The band of the rock of CH3 bonded to O (mixed with the O-C stretch of CH3 bonded to O; 5 modes per cell) at the reacting site after the step O-H* + O-Hf(OMe)3* → (O)2Hf(OMe)2* + MeOH (earlier: Hf(OMe)4 monomer binds at O-H and loses OMe as MeOH) on amorphous SiO2 surface carrying 4.1 × 10¹⁴ OH/cm² (slab model with a cell area of 1.5 nm²) was studied in r2SCAN+rVV10 (remark: not checked against measurements; one small patch, and a learned potential made the glass; the product may have lower forms), where its IIR per cell (E ⊥ surface) equals 35 km/mol.
Within r2SCAN ΔSCF on r2SCAN+rVV10 geometries, a surface Zn atom (bonded to 3 O, and to O of the adsorbate; 1.4 Å below the adsorbate-free surface's top heavy atom) beside the adsorbed product of the step O-GaMe2* + H2O → O-GaMe(OH)* + CH4 (earlier: GaMe3 binds at O-H and loses Me as CH4) on hydroxylated (0001) surface of wurtzite ZnO with 5.6 bridging OH groups per nm² (adsorbed at an areal density of 0.92/nm²) (remark: its lab check passed, but had no case like this; the slab has an unscreened polarization field; the slab's own field lowers the top's lines by roughly 0.2 eV against the substrate's; its calibration, in a metal, may not carry over; the product may have lower forms) is found to have a BE(Zn 2p3/2) relative to E_vac of the surface prior to adsorption (single-line experimental calibration) of 1024.03 eV.
The band of the rock of CH3 bonded to N (the 3rd highest in wavenumber of 3 such; one mode per cell) at the reacting site after the step SiMe3(NMe2) → SiMe3* + NMe2* on bare (110)-oriented W (slab model with a cell area of 1.1 nm²) was studied in rev-vdW-DF2 (remark: not checked against measurements; the product may have lower forms), where its IIR per cell (E ⊥ surface) equals 0.0 km/mol.
Within rev-vdW-DF2, the reaction CH3NC* → CH2NC* + H* on Al/Ru-terminated RuAl(110) (remark: not checked against measurements) is found to have an energy change of the surface reaction, each species adsorbed on its own of 0.28 eV.
The Cr_Al defect in α-aluminum(III) oxide (charge +1, spin 1, about C1 symmetry, nucleus: Cr with 6 O at 1.84 to 1.96 Å, part of the defect and with the most spin) was studied in PBEsol on HSE06 geometries (remark: not checked against measurements), where its nuclear quadrupole coupling e²qQ/h of ⁵³Cr equals -34.5 MHz.
Within DD-r2SCAN, the V_S defect in zinc-blende ZnS (μ_tot(q = -1) = 1 μB, μ_tot(q = -2) = 0 μB) (remark: such barriers missed their lab check, and real ones can be far lower) is found to have a classical activation energy for electron capture at charge -1, from the CC diagram of 0.00 eV and a Marcus activation energy for electron capture by the defect in charge state -1 of 0.00 eV.
BF3 on fluorinated β-phase Ga2O3(010) with terminal and bridging F densities of 2.9 and 8.7 nm⁻² (molecular adsorption, coverage 0.73 nm⁻²) was studied in HSE06-D3//r2SCAN+rVV10 (remark: not checked against measurements; the surface is metastable, as it has a lower form), where its binding energy to the surface (negative if bound) equals -1.00 eV.
Within PBEsol ΔSCF on r2SCAN+rVV10 geometries, an Al atom (bonded to 3 N, and to O of the surface) of intact adsorbed Al(NMe2)3 on Ir(111), with a quarter layer of O in fcc hollows (2×2) (coverage 0.98 per nm²) (remark: not checked against measurements) is found to have a core-level Al 2p3/2 binding-energy shift (relative to Al bonded to 3 N in gaseous Al(NMe2)3, after adding the adsorbate-free surface's work function) of 0.30 eV.
Within LAK with a full core hole on r2SCAN geometries, an O atom (neighbours Zn at 1.91 Å (which has 4 O), Zn at 1.93 Å (4 O), Zn at 1.98 Å (4 O), Zn at 1.99 Å (4 O)) in non-crystalline In-Zn oxide of metal composition In:Zn = 1:3 (defect-free, melt-quenched sample 7, broadened by 1 eV, energy scale aligned to the experimental peak of ZnO) (remark: such values missed their lab check; a learned potential made the glass) is found to have an O K-edge absorption threshold (taken at a cross-section of 0.25 Mb) of 532.30 eV, an O K-edge XAS centroid (528–548 eV) of 538.69 eV, a location of the 1st of 3 maxima in the O K-edge absorption cross-section of 535.4 eV, a hν at the 2nd of 3 O K-edge absorption maxima of 537.9 eV and a photon energy at the 3rd of 3 O K-edge absorption maxima of 545.3 eV.
Within HSE06 on r2SCAN geometries, an O atom (bonded to 4 Zn; 3.28 Å from the defect) at an O vacancy (charge +2; the missing O was bonded to 1 Ga and 3 Zn; nearest metals Ga at 2.0 Å, Zn at 2.1 Å, Zn at 2.6 Å, Zn at 2.7 Å and Ga at 3.2 Å) in amorphous Ga-Zn oxide (Ga:Zn = 1:5) (remark: such values missed their lab check; a learned potential made the glass) is found to have a C_Q(¹⁷O) of -2.30 MHz.
The band of the N-H stretch of hydrogen-bonded NH bonded to two Si (the higher in wavenumber of 2 such; one mode per cell) at the reacting site after the step N-H* + SiHCl3 → N-SiHCl2* + HCl on β-Si3N4(0001) with 6.0 NH2/nm² and 6.0 NH/nm² (slab model with a cell area of 1.5 nm²) was studied in r2SCAN+rVV10 (remark: not checked against measurements; the product may have lower forms), where its IIR per cell (E ⊥ surface) equals 19 km/mol.
polar orthorhombic (Pca21) HfO2 with Ba on 6.25% of the cation sites and Ta on 12.5% of the cation sites (stress-free, one quasi-random Hf26Ta4Ba2O64 cell, single domain, axis 1 the long one and 3 along the polarization as counted from fluorite) was studied in r2SCAN+rVV10 (remark: not checked against measurements), where its piezoelectric tensor component e33 equals -1.41 C m⁻², its piezoelectric tensor component e31 equals -2.15 C m⁻², its piezoelectric tensor component e32 equals -1.99 C m⁻², its piezoelectric tensor component e15 equals -0.35 C m⁻² and its piezoelectric tensor component e24 equals 0.52 C m⁻².
Within HSE06 + one-dimensional multiphonon theory, the N_i defect in ordered Hf0.5Zr0.5O2 (Pc, No. 7) (total magnetization (μB): 1 for q = +2, 0 for q = +1, metastable minimum for q = +1) (remark: from an extrapolated curve; other routes probably dominate; such values missed their lab check badly, and real capture can be far faster) is found to have an electron capture cross-section σn at 300 K via direct multiphonon emission, defect charge q = +2 before capture of 6.1e-22 cm², an electron capture cross-section σn at 150 K via direct multiphonon emission, defect charge q = +2 before capture of 2.7e-23 cm², an electron capture cross-section σn at 450 K via direct multiphonon emission, defect charge q = +2 before capture of 1.4e-20 cm², a nonradiative electron capture coefficient at 300 K, direct multiphonon emission, for a center initially in charge state +2 of 5.3e-15 cm³/s and an activation energy of the electron capture cross-section near 300 K, charge state +2 of 0.18 eV.
H3O⁺-assisted hydrolysis of Ge(SiH3)3–SiH3 (a cluster mimicking SiGe) at the Ge–Si bond in water (explicit solvation by 3 extra waters, 1 molar etchant, dissociative channel) was studied in r2SCAN-D4/SMD//B3LYP-D4 (remark: this method missed its lab check; the change with temperature is unreliable; ωB97M-V's barriers for Ge and SiGe are far above those from measured etch rates), where its log10 of the per-bond transition state theory rate in s⁻¹ at 80 °C in 1 M etchant equals -18.2 and its log10 of the per-bond transition state theory rate in s⁻¹ at 160 °C in 1 M etchant equals -14.0.
The ligand transfer F* + Sn(acac)2 → acac* + SnF(acac), which hands acac to a top Hf atom (originally bonded to 5 F and 3 O) on fluorine-terminated m-HfO2(-111) with a F surface density of 18.3 nm⁻² (in-plane supercell area: 1.31 nm2) was studied in ωB97M-V//r2SCAN+rVV10 (remark: not checked against measurements; the starting site has a lower form; the surface is metastable, as it has a lower form), where its E(most strongly bound state found) − E(separated reactants) equals -2.94 eV and its E(separated products) − E(most strongly bound state found) equals 2.12 eV.
A surface Si atom (bonded to H and 2 Si, and to F of the adsorbate; 0.1 Å above the adsorbate-free surface's top heavy atom) beside adsorbed atomic F on H/Si(100)-(2×1) (1 ML, one H per dimer atom) (adsorbed at an areal density of 0.85/nm²) was studied in r2SCAN on r2SCAN+rVV10 geometries (remark: a bond of the surface opens), where its ground-state q_Bader(Si) equals 1.40 e and its QTAIM charge of Si in the presence of the core hole, including the hole's charge equals 0.41 e.
Within DFT-r2SCAN, Ni diffusion along the Rh(111)/Al-terminated α-Al2O3(0001) coincidence interface (3:1 supercell match, relative rotation 30°, with the strain (-2.2% and -2.2%) applied to Al2O3) (remark: this method missed its lab check; an idealized interface; the cell's two interfaces act on each other across the thin layer) is found to have a segregation energy from the energetically most favorable site in bulk rhodium (negative if exothermic) of -0.26 eV.
interstitially incorporated Pd in amorphous Si3N4 (charge state +1, averaged over the lowest-energy site in each cell) was studied in DFT-r2SCAN (remark: a learned potential made the glass; the guest binds to a flaw of the glass in some cells), where its electrons lost by Pd according to Bader charge analysis equals 0.37 e and its total magnetisation equals 1 μ_B.
Within harmonic transition-state theory on r2SCAN+rVV10//rev-vdW-DF2, the loss of one F atom from adsorbed MoO2F2 to the Mo(110) surface, leaving MoO2F* and F*, at an oxygen precoverage of 10.7 atoms per nm² (periodic surface cell of 1.12 square nanometres) (remark: the same calculation in rev-vdW-DF2 missed its lab check on clean surfaces' barriers; the layer rearranges into a higher form than its reference, and a lower one may exist; the layer has a lower arrangement that the search missed) is found to have a log10(kf/s⁻¹) at 200 °C of 11.0, a log10(kf/s⁻¹) at 300 °C of 11.3 and a log10(kf/s⁻¹) at 400 °C of 11.5.
Within r2SCAN+rVV10, tetragonal Hf0.25Zr0.75O2:Si (P42/nmc, Si at 3.12% of cations) (relaxed lattice parameters and positions (zero stress), one Zr24Hf7SiO64 SQS, no configurational averaging) (remark: this method missed its lab check) is found to have a mean static dielectric constant at fixed strain of 46.6, a lowest principal static dielectric constant at constant strain of 19.4, an intermediate principal component of the static permittivity tensor (clamped) of 60.0 and a largest eigenvalue of the static dielectric tensor at fixed strain of 60.4.
Within PBEsol on r2SCAN+rVV10 geometries, a shorted capacitor of tetragonal (P4mm) BaTiO3 (001) between Pt(001) electrodes (17 cation planes thick, ending in BaO, fcc Pt strained to fit the film, abrupt single-domain model, with Sr in place of all the outermost cations at its top interface, at the top electrode) (remark: the same calculation in r2SCAN+rVV10 missed its lab check; includes any change in the interface's bonding) is found to have a change in electron Schottky barrier height on polarization reversal (P away from minus toward the electrode) of 0.32 eV.
Within r2SCAN-D4//ωB97X-D3(BJ), the reactant complex of the gas-phase abstraction Cu(Me-amd) + O → Cu(CH3NC(CH2)NCH3) + OH (triplet; Me-amd: N,N'-dimethylacetamidinate) (remark: not checked against measurements) is found to have a 298 K enthalpy referenced to the isolated reactants of -324.3 kJ/mol.
Within HSE06 on r2SCAN geometries, an H atom (of a hydroxyl; nearest O at 0.991 and 1.71 Å; its O has Zn at 2.02 Å (which has 5 O), In at 2.33 Å (5 O), In at 2.33 Å (5 O)) at interstitial H (charge -1; as a hydroxyl; nearest metals Zn at 2.5 Å, In at 2.7 Å, In at 2.8 Å, In at 3.0 Å and Zn at 3.1 Å) in amorphous In-Ga-Zn oxide (In:Ga:Zn = 2:1:2) (remark: such values missed their lab check, which had only other elements; a learned potential made the glass; metals trap two of the electrons, and in HSE06 such forms are almost never as stable as charge +1; includes a lasting rearrangement of the glass) is found to have a ²H QCC (C_Q) of 0.220 MHz and an asymmetry parameter of the nuclear quadrupole interaction of 0.03.
a shorted capacitor of wurtzite Al0.67Sc0.33N (0001) between Ru(0001) electrodes (8 cation planes thick, ordered alloy with zigzag chains of the rarer cation, hcp Ru strained to fit the film, abrupt single-domain model, with 1 N added for each outermost cation at its top interface, polarized toward the top interface) was studied in RPBE on r2SCAN+rVV10 geometries (remark: not checked against measurements; includes any change in the interface's reconstruction), where its formation energy with respect to the stoichiometric interface and N2 at 0 K, without corrections equals -0.40 eV per N added.
the conversion of [Co(H2O)6]²⁺ to dissolved [Co(C7H4O3)(H2O)4] in water with uptake of one C7H4O3²⁻ and loss of 2 H2O (ligand, in any protonation state: salicylate) was studied in LC-ωPBE-D3(BJ)/SMD//B3LYP-D4 with no outer waters (remark: the same calculation in ωB97M-V/SMD missed its lab check; the method's mean absolute error on like measurements is 10.4 log units), where its log stability constant (log₁₀ K) at 25 °C equals 19.6.
The Mg_Si-Ti_Si complex in 4H-carborundum (P6_3mc, No. 186) (4H polytype, charge -1, spin 1/2, on the quasi-cubic site of Si and the quasi-cubic site of Si, about C1 symmetry, nucleus: C with 3 Si at 1.81 to 1.82 Å and 1 Mg at 2.07 Å, 3.47 Å from the atom with the most spin) was studied in PBEsol on HSE06 geometries, where its A_iso(¹³C) equals 3.35 MHz, its b(¹³C) (where A∥ = a + 2b) equals 5.62 MHz and its N↑ − N↓ in the atom's Voronoi cell equals 0.056 electrons.
Within r2SCAN + defect scattering theory, the N_i-V_Hf complex in orthorhombic hafnium disilicide (HfSi2) (Cmcm, No. 63) (remark: not checked against measurements) is found to have a direction-averaged residual resistivity per atomic percent in the dilute limit of 78.2 μΩ cm per at.%, an a-axis residual resistivity per atomic percent in the dilute limit of 53.4 μΩ cm per at.%, a b-axis residual resistivity per atomic percent in the dilute limit of 129 μΩ cm per at.% and a c-axis residual resistivity per atomic percent in the dilute limit of 52.2 μΩ cm per at.%.
an isolated slab with 5 metal-atom layers built from bulk ferroelectric Pca21 ZrO2 in the (111) orientation (polar axis ∥ c, biaxial strain ε = -1.5%, 1 × (OH⁻ on the +P face, H⁺ on the −P face) added per 44 Å² surface cell) was studied in r2SCAN+rVV10 (remark: not checked against measurements; the bare film is only metastable; sensitive to the arrangement of H), where its change in ionization potential relative to the bare film (from the bulk VBM, averaged over both surfaces) equals -0.63 eV.
Pd at the (10-11)[1-210] symmetric tilt grain boundary in hcp Ru (substituting for Ru 2.3 Å from the boundary plane, one solute atom per 0.66 nm²) was studied in DFT-r2SCAN (remark: this method missed its lab check), where its E_seg relative to a substitutional site in bulk Ru (negative if bound) equals -0.12 eV.
WBr5* → WBr4* + Br* on Si-terminated tetragonal WSi2(112) with 5.6 Br/nm² preadsorbed (periodic surface cell of 1.24 square nanometres) was studied in RPBE//rev-vdW-DF2 (remark: the layer has a lower arrangement that the search missed; the surface itself rearranges; the layer rearranges into a lower form than its reference; it binds differently on the clean surface), where its ΔΔE_TS (covered − clean, each vs. gas phase) equals 6.00 eV.
Within DFT-PBEsol, aluminum and phosphorus co-doped HfO2, antipolar orthorhombic phase (Pbca), at 3.12% and 3.12% of cation sites, respectively (relaxed lattice parameters and positions (zero stress), one Hf30AlPO64 SQS, no configurational averaging) (remark: not checked against measurements; a more distorted form of the stress-free polar phase is lower) is found to have a total energy relative to the ferroelectric orthorhombic phase (Pca21) of -3.1 meV per formula unit.
the reaction Al(N(CH3)2)2(Me-amd)* → Al(N(CH3)2)(Me-amd)* + N(CH3)2* on Al-terminated Ni2Al3(10-11) (Me-amd: N,N'-dimethylacetamidinate) was studied in harmonic transition-state theory on RPBE//rev-vdW-DF2 (remark: the barrier may be far too high, as the path may not begin at the reactant's lowest pose), where its log10(kf/s⁻¹) at 200 °C equals 11.7, its log10(kf/s⁻¹) at 300 °C equals 12.4, its log10(kf/s⁻¹) at 400 °C equals 12.8, its base-10 logarithm of the per-site reverse rate constant in s⁻¹ at 300 °C and unit coverages equals 3.5 and its log10 γ at 300 °C, γ = reaction probability per gas-surface collision equals -4.4.